DFT results

r²SCAN with a full core hole run on amorphous In-Ga-Zn oxide (In:Ga:Zn = 1:2:1), O atom (neighbours Ga at 1.84 Å (which has 4 O), Ga at 1.89 Å (4 O), In at 2.17 Å (5 O); 2.66 Å from the defect) at an O vacancy (charge 0; the missing O was bonded to 3 Ga; nearest metals Ga at 1.6 Å, Ga at 1.6 Å, Ga at 2.4 Å, Ga at 3.2 Å and Zn at 3.4 Å), 1 eV broadening, energy scale calibrated to ZnO's measured peak (remark: such values missed their lab check; a learned potential made the glass) finished: energy position of peak 5 of 5 in the O K-edge X-ray absorption near-edge structure = 546.1 eV
binary-encounter-Bethe (BEB) theory on Hartree-Fock orbitals with an ωB97M-V threshold run on gaseous ZrCl3I, name: trichloroiodozirconium (remark: not checked against measurements; Hartree-Fock's electronic state may differ from DFT's) finished: total ionisation cross section σ_ion for 100 eV electrons = 16.5 Å², total ionisation cross section σ_ion for 200 eV electrons = 12.6 Å², total ionisation cross section σ_ion for 500 eV electrons = 7.21 Å², total ionisation cross section σ_ion for 1000 eV electrons = 4.32 Å²